At the PBEsol at r2SCAN's lattice level, a Zn-site vacancy complexed with a Li-on-Zn substitution in sphalerite ZnSe (q = -1, point group Cs) shows a mean distance from Li to 3 Se neighbours (for the defect's Li, 64-site cell, one k-point) of 2.470 Å.